Calculated properties

PBEsol gives tantalum niobium nitride (Ta2NbN3) [P-6, no. 174] (+2% biaxial strain in the (10-10) plane) an energy relative to the unstrained cell of 16.70 meV/atom and a mean in-plane stress, positive in tension of 11.99 GPa.

PBEsol predicts that Ta2TiVC4 [C2/m] (-2% uniaxial strain along [010]) has a lattice constant a of 10.18 Å, a lattice constant b of 3.013 Å, a lattice constant c of 5.345 Å, a density of 10.48 g/cm³, a mean distance to the nearest neighbour of 2.137 Å and a shortest distance from V to its first shell of neighbours of 2.111 Å.